Computed values

an As dangling bond (backed by two Ga and one In) with added OH near the interface of Al2O3 on In0.5Ga0.5As(110), 0.6 Å into the In0.5Ga0.5As from interface 1, the upper (110) face of In0.5Ga0.5As against Al2O3 by TASK (remark: one site in one model; one charge is only metastable; a lower structure may be missing; the passivant doesn't stay bonded at the defect; the defect moves or rebonds away from this site; its depth differs with its charge; the same calculation in HSE06 missed its lab check) → ε(-1/-2) − E_VBM, In0.5Ga0.5As -0.02 eV